First-principles data

formula	symmetry	system	method	remark	result
RuRhCo2	#8	-2% biaxial strain in the (010) plane	DFT-PBE	-	mean density of states in a window of roughly ±0.2 eV centred on E_F 1.271 states/eV per atom; average band velocity magnitude at E_F 2.741 10⁵ m/s; spin polarisation of the electronic states near the Fermi level 1.12 %; maximum spin magnetic moment on a single atom 1.363 μB; energy difference ΔE with respect to the unstrained lattice 13.16 meV atom⁻¹; average in-plane stress (σ_xx + σ_yy)/2 (tensile > 0) -8.479 GPa
antiperovskite MgCNi3	-	-	LAK	-	mean density of states in a window of roughly ±0.2 eV centred on E_F 0.875 states/eV per atom
Hf2TiRuN4	#47	at 6 GPa	DFT-PBE	-	mean density of states in a window of roughly ±0.2 eV centred on E_F 0.468 states/eV per atom
NbW2Mo	#44	+5.4% shear strain between [001] and [100]	DFT (LDA)	-	mean density of states in a window of roughly ±0.2 eV centred on E_F 0.446 states/eV per atom
Ta2Mo3Co3	#38	-	LDA+SOC	-	mean density of states in a window of roughly ±0.2 eV centred on E_F 1.288 states/eV per atom
HfSnSe4	P4/mmm	at 1 GPa	DFT (LDA)	-	mean density of states in a window of roughly ±0.2 eV centred on E_F 0.600 states/eV per atom
IrNi	#123	on the lattice of CoNi	DFT-r2SCAN	doubtful	mean density of states in a window of roughly ±0.2 eV centred on E_F 0.981 states/eV per atom; average band velocity magnitude at E_F 4.390 10⁵ m/s
W2SiGe	#47	-	DFT-r2SCAN	-	mean density of states in a window of roughly ±0.2 eV centred on E_F 0.628 states/eV per atom; average band velocity magnitude at E_F 6.696 10⁵ m/s